Computed values

Formula & Space group & Method & Average volume per atom [A^3/atom] \\
\hline
La2AlGe & Amm2 & DFT-PBE & 28 \\